1. BP, (110) slab, roughly 8 angstroms thick: PBE+D3 calculated VBM–CBM gap 0.46 eV
2. CaMgO2(10-10) surface (space group No. 166), 5.5 Å thin film: PBE (remark: doubtful: it includes the strain energy of another functional's geometry) surface energy per unit area 2.03 J m⁻²
3. AgLaO2(11-20) surface (space group No. 166), 5.8 Å thin film: PBE EA 1.80 eV
4. In5N4As (space group Imm2), (100) surface, 3.7 Å film: AM05 (remark: doubtful: it includes the strain energy of another functional's geometry) surface energy per unit area 0.73 J m⁻²
5. ordered K0.4Na0.6Br (space group No. 139), potassium-site rubidium, site fraction 1/10: r2SCAN+D4 (remark: doubtful: it includes the strain energy of another functional's geometry) ΔE_sub 0.17 eV
6. Al4TaTi(010) surface (space group No. 38), 3.9 Å thin film: LDA DOS near E_F (about ±0.2 eV) 0.736 states/eV per atom
7. In6Se5S (space group No. 8): r2SCAN+D3(BJ) average spacing between neighboring layers 8.399 angstrom
8. ordered YSc2.5In0.5N4 (space group No. 65), yttrium-site zirconium (site 2 of 2), dopant: Zr, 25%: r2SCAN calculated maximum bandgap in the neighbourhood of the Fermi energy 0.885 eV, calculated ε(lowest unoccupied) − ε(highest occupied) 0.000 eV